First-principles data

Calculations on Ir-193 Moessbauer spectrometry of Y₃Ir₂Ga₂ [Pbcm, no. 57] with r²SCAN yield a QS(Ir) of 5.51 mm/s, a principal component of the electric field gradient at the iridium site of 35.1 ×10²¹ V/m² and a η of the EFG at Ir of 0.34.
With HSE06+SOC, we obtain for free carriers (electrons) in ThP₂O₇ [Pa3̄, no. 205] a Seebeck coefficient (1e+21 cm⁻³ doping, 600 K) of -4 uV/K.
Calculations on Ir-193 Moessbauer spectrometry of AgCoIrF₆ [P3̄1c, no. 163] with r²SCAN yield a QS(Ir) of -0.75 mm/s, a principal component of the electric field gradient at the iridium site of -4.87 ×10²¹ V/m² and a η of the EFG at Ir of 0.00.
With r²SCAN, we obtain for TiVMoPt [F4̄3m, no. 216] a spin-wave exchange stiffness D of 1000 meV Å² and an exchange stiffness constant A_ex of 6.8 pJ/m.
With r2SCAN+SOC, we obtain for holes in the valence band of Sc₂Rh₅AlB₂ [P4/mbm, no. 127] (remark: The undoped crystal's own electrons and holes change the coefficient by 10 μV/K or more up to 10²¹ per cm³ at 300 K, up to 10²¹ at 600 K and up to 10²¹ at 900 K, and the second set's often at heavier doping and lower temperature too. Those values hang on the overlap, and on giving electrons and holes the same relaxation time. r2SCAN can close a real gap) a Seebeck coefficient (1e+18 cm⁻³ doping, 900 K) of 32 uV/K, a Seebeck coefficient (1e+19 cm⁻³ doping, 900 K) of 32 uV/K, a Seebeck coefficient (1e+20 cm⁻³ doping, 900 K) of 33 uV/K and a Seebeck coefficient (1e+21 cm⁻³ doping, 900 K) of 36 uV/K.
Calculations on MgNiIr₄Ga₂ [P4/mmm, no. 123] with r2SCAN+SOC yield a Ni orbital magnetic moment (spin quantization axis along c) of 0.065 μ_B, an Ir orbital magnetic moment (spin quantization axis along c) of 0.038 μ_B, an orbital moment μ_L of Ni for spins parallel to the a axis of 0.065 μ_B and an orbital moment μ_L of Ir for spins parallel to the a axis of 0.032 μ_B.
Calculations on the neutral zirconium vacancy (V_Zr) in ZrTi₂O [Cmmm, no. 65] (Zr-rich conditions) with r²SCAN (remark: ends as Ti on Zr's site beside a vacancy of Ti) yield an E_form of 2.76 eV.
With r2SCAN+SOC, we obtain for Ni₆Cu₅Zn [Immm, no. 71] a MCA constant of 0.036 MJ/m³ and an E_MAE of 0.0050 meV per magnetic atom.